Simulation summary

With LAK, we obtain for neutral tellurium on the sulfur site (TeS) in Pb2SnS2Te (P-3m1) (24-atom cell, from the pure elements) a defect formation energy of 0.2 eV.
Calculations on a neutral O vacancy (site 2 of 3) in Sr2LaMn2O7 (I4/mmm) (48-atom cell, from the pure elements) with r²SCAN (remark: doubtful) yield a defect formation energy of 4.7 eV.
With LAK, we obtain for neutral iodine on the bromine site (IBr) in Rb2TiBrI5 (I4mm) (36-atom cell, from the pure elements) (remark: doubtful: it includes the strain energy of another functional's geometry) a defect formation energy of 0.6 eV.
Calculations on a neutral indium vacancy (VIn) in a sheet of InGeS3 (30-atom cell, from the pure elements) with LDA (remark: doubtful: it includes the strain energy of another functional's geometry) yield a defect formation energy of 1.8 eV.
With BLYP, we obtain for a neutral oxygen interstitial (O_i) in Zr4RhGa (I422) (24-atom cell, from the pure elements) (remark: doubtful: it includes the strain energy of another functional's geometry) a defect formation energy of -4.4 eV.
Calculations on neutral nickel on the manganese site (NiMn) in MnNi2Zn (Fm-3m) (32-atom cell, from the pure elements) with r2SCAN+rVV10 yield a defect formation energy of 1.0 eV.
Calculations on a neutral nitrogen vacancy (VN) in ZrNbNO3 (P21) (24-atom cell, from the pure elements) with PBEsol yield a defect formation energy of 3.0 eV.
Calculations on a neutral Cs vacancy (site 4 of 4) in Cs4Sb2O5 (Cm) (44-atom cell, from the pure elements) with PBEsol yield a defect formation energy of 3.3 eV.
With SevenNet-l3i5 (machine-learned potential), we obtain for a neutral selenium vacancy (VSe) (site 7 of 7) in Cd4Zn4SSe7 (P3m1) (48-atom cell, from the pure elements) a defect formation energy of 3.2 eV.
Calculations on a neutral tellurium vacancy (VTe) (next to 2 Ti and 1 Zr) in ZrTiTe4 (P2/m) (24-atom cell, from the pure elements) with r2SCAN+D3(BJ)-ATM yield a defect formation energy of 2.1 eV.
With PET-OMat-S+D3(BJ) (machine-learned potential), we obtain for neutral indium on the aluminum site (InAl) (next to 3 P and 1 Sb) in In3Al2P4Sb (Cm) (30-atom cell, from the pure elements) a defect formation energy of 0.2 eV.
Calculations on a neutral oxygen vacancy (VO) in SrNiTeO6 (P312) (27-atom cell, from the pure elements) with r2SCAN+rVV10 yield a defect formation energy of 2.5 eV.
Calculations on a neutral beryllium vacancy (VBe) in BeH2 (I-42d) (48-atom cell, Be-rich) with PBEsol yield a defect formation energy of 2.1 eV.
With PBEsol, we obtain for a neutral gallium vacancy (Vac_Ga) in V6RhGa (Pm-3) (32-atom cell, from the pure elements) a defect formation energy of 3.8 eV.
With r²SCAN, we obtain for a neutral zinc vacancy (VZn) in Zn2Ga (I4/mmm) (27-atom cell, Ga-rich) a defect formation energy of 0.5 eV.
With mBEEF, we obtain for a neutral Al vacancy (site 1 of 2) in TiRu4Al3 (I4/mmm) (32-atom cell, from the pure elements) (remark: doubtful: it includes the strain energy of another functional's geometry) a defect formation energy of 5.7 eV.